| Formula | Case | Functional | Effective coordination number of O | Mean bond length of O [Å] |
|---|---|---|---|---|
| non-polar orthorhombic (Pbcn) HfO2 with La on 6.25% of the cation sites and Nb on 6.25% of the cation sites | stress-free, one quasi-random Hf28La2Nb2O64 cell | r²SCAN+rVV10 | 2.8 | 2.080 |